Simulation summary

According to HSE06, K3ScBr6 (C2/c, monoclinic) has a calculated least direct gap of 4.79 eV and a calculated band gap with spin-orbit coupling of 4.71 eV. At the r2SCAN level, Zr3C2Sb2 (P-3m1, trigonal) shows a density of 6.36 g/cm³, an energy above competing phases of 42 meV/atom, a cohesive energy of 6.15 eV/atom and a states at Fermi level of 0.18 per eV per atom.